Task: estimate the r2SCAN meta-GGA result for Y2PdAl8 (P4/mmm).
Answer: interband ε2 (3 eV) 20 and interband ε2 (5 eV) 8.3

Q: What does r2SCAN meta-GGA give for CaLa2Ni3Pt6 (R-3m)?
A: The site moments (La) is -0.04 μB and the site moments (Pt) is 0.09 μB.

Task: estimate the r2SCAN meta-GGA result for EuIr2Ge2 (I4/mmm).
Answer: states at Fermi level with spin-orbit coupling 0.59 per eV per atom

Task: estimate the r2SCAN meta-GGA result for the 193Ir Mössbauer spectrum of Ni3Ir (C2/m).
Answer: isomer shift against Ir metal (Ir) 1.04 mm/s

Q: What does r2SCAN meta-GGA give for MgSi23 (Pm-3n)?
A: The plasma frequency is 0.63 eV, the rms Fermi velocity is 2.55 ×10⁵ m/s and the resistivity times mean free path is 337 ×10⁻¹⁶ Ω m².

Task: estimate the HSE06 hybrid DFT result for SrAg2Se2 (R-3m).
Answer: theoretical band gap 0.82 eV

Task: estimate the r2SCAN meta-GGA result for ScRh2In (P4/mmm).
Answer: mean Bader basin volume (Sc) 9.9 Å³, mean Bader basin volume (Rh) 19.7 Å³ and mean Bader basin volume (In) 15.9 Å³

Q: What does r2SCAN+U give for Mg3Co3(AsO4)4 (P2_1/c)?
A: The electron effective mass is 2.30 m_e.

Task: estimate the r2SCAN meta-GGA result for AgTeSe2 (I4/mmm).
Answer: resistivity times mean free path along worst axis 10.7 ×10⁻¹⁶ Ω m²

Task: estimate the r2SCAN meta-GGA result for Zr3Pd3Al2 (P63/mcm).
Answer: volume 17.9 Å³/atom

Q: What does r2SCAN meta-GGA give for Rh2(SeO3)3 (P6_3/m)?
A: The mean Bader charge (Rh) is 1.47 e, the mean Bader charge (Se) is 2.07 e and the mean Bader charge (O) is -1.02 e.

Task: estimate the r2SCAN+rVV10 result for Pb2DyUS6 (R3).
Answer: electron density of states mass 7.1 m_e, effective density of conduction states at 300 K 4.8e+20 per cm³, distance to the next conduction band of its spin 0.03 eV, hole density of states mass 17 m_e, effective density of valence states at 300 K 1.8e+21 per cm³ and distance to the next valence band of its spin 0.13 eV

Q: What does r2SCAN meta-GGA give for Y3Pd4Al7 (C2/m)?
A: The bulk modulus is 109 GPa.

Q: What does r2SCAN meta-GGA give for Ba2PdPtZn6 (Fm-3m)?
A: The density is 6.88 g/cm³.

Q: What does r2SCAN meta-GGA give for PdAgAu4 (C2/m)?
A: The reflectance (450 nm) is 53 %, the reflectance (550 nm) is 61 %, the reflectance (633 nm) is 65 % and the reflectance (650 nm) is 66 %.

Q: What does r2SCAN+rVV10 give for C32H20CrF10O4P2 (P-1)?
A: The theoretical least direct gap is 3.17 eV.

Task: estimate the r2SCAN+rVV10 result for C15H16N2O5 (P2_1).
Answer: electrons per atom (filled shells, N 2p) 2.9 and band centre from the valence band top (filled shells, N 2p) -7.94 eV

Q: What does r2SCAN+rVV10 give for AgGaGeSe4 (I-4)?
A: The electron density of states mass is 0.19 m_e, the effective density of conduction states at 300 K is 2.1e+18 per cm³, the distance to the next conduction band is 1.32 eV, the hole mass is 1.4 m_e, the hole density of states mass is 6.6 m_e and the effective density of valence states at 300 K is 4.3e+20 per cm³.

Q: What does r2SCAN meta-GGA give for CuAlGe2S6 (C2/c)?
A: The nearest neighbours (Ge–S) is 2.23 Å, the nearest neighbours (Al–S) is 2.25 Å and the nearest neighbours (Cu–S) is 2.27 Å.

Q: What does r2SCAN+rVV10 give for Ba2NpSnS6 (P2_1/c)?
A: The field gradient Vzz (Ba) is -4.32 ×10²¹ V/m², the field gradient's asymmetry (Ba) is 0.85, the quadrupole coupling size (Ba) is 24.6 MHz, the highest NQR line (Ba) is 13.7 MHz, the field gradient Vzz (Sn) is 1.05 ×10²¹ V/m² and the field gradient's asymmetry (Sn) is 0.96.

Task: estimate the r2SCAN+rVV10 result for MoO2ICl (Cc).
Answer: mean Bader basin volume (Mo) 10.3 Å³, mean Bader basin volume (O) 14.3 Å³, mean Bader basin volume (I) 42.2 Å³ and mean Bader basin volume (Cl) 31.1 Å³

Q: What does r2SCAN meta-GGA give for Ho3In5 (Cmcm)?
A: The shear modulus is 27.9 GPa, the Young's modulus is 73.3 GPa, the Poisson ratio is 0.31, the density is 8.79 g/cm³, the hydrostatic bulk modulus is 65.2 GPa and the universal anisotropy index is 0.36.

Task: estimate the r2SCAN+rVV10 shifted to the HSE06 gap result for C3H6AuIN2S (P2_1/c).
Answer: onset of direct absorption at 1 per μm 3.62 eV, theoretical onset above band gap 0.05 eV, onset of direct absorption at 10 per μm 3.65 eV, direct absorption at 589 nm 0.00 per μm and efficiency of an ideal solar cell 0.5 μm thick by direct absorption 0.8 %

Q: What does r2SCAN meta-GGA give for V3Cr3Ga2 (R32)?
A: The plasma frequency is 2.48 eV, the rms Fermi velocity is 2.69 ×10⁵ m/s, the resistivity times mean free path is 23.2 ×10⁻¹⁶ Ω m², the lowest plasma frequency is 2.17 eV, the highest plasma frequency is 2.63 eV and the resistivity times mean free path along best axis is 21.8 ×10⁻¹⁶ Ω m².

Task: estimate the r2SCAN+rVV10 result for La2SnP (Cmcm).
Answer: mean interband ε2 from 800 to 2500 nm 14

Task: estimate the HSE06 hybrid DFT result for CuAmOS (P4/nmm).
Answer: theoretical least direct gap 1.30 eV

Task: estimate the r2SCAN meta-GGA result for Sc4NS2 (Cmmm).
Answer: quadrupole coupling size (S) 0.710 MHz and highest NQR line (S) 0.355 MHz

Task: estimate the r2SCAN meta-GGA result for MnNi4Sb (C2/m).
Answer: magnetic moment 0.00 μB/atom

Task: estimate the r2SCAN+U result for CsCeIn2Br6 (R3).
Answer: band centre from the valence band top (filled shells, In 5s) -2.42 eV, electrons per atom (filled shells, In 5p) 0.8, electrons per atom (filled shells, Br 4p) 5.4 and band centre from the valence band top (filled shells, Br 4p) -2.30 eV

Q: What does r2SCAN+rVV10 give for PtSnS3 (Pnma)?
A: The elastic constant (C44) is 23.3 GPa, the elastic constant (C55) is 28.4 GPa and the elastic constant (C66) is 46.7 GPa.

Task: estimate the r2SCAN meta-GGA result for Mg2Ag3Al (Cmcm).
Answer: resistivity times mean free path along worst axis 12.4 ×10⁻¹⁶ Ω m²

Q: What does r2SCAN meta-GGA give for Sn3AsP2 (I4/mmm)?
A: The volume is 22.2 Å³/atom.